First-principles data

| Crystal | Symmetry | Method | Result |
|---|---|---|---|
| Mg4ZrN4 | P-1 | r2SCAN meta-GGA | calculated density 3.53 g/cm^3; signed distance to the hull of all other phases (positive above) 115 meV atom⁻¹; cohesive energy (E_coh) 4.63 eV per atom |
| Sc3AlO6 | R-3 | r2SCAN meta-GGA | K_0 194 GPa |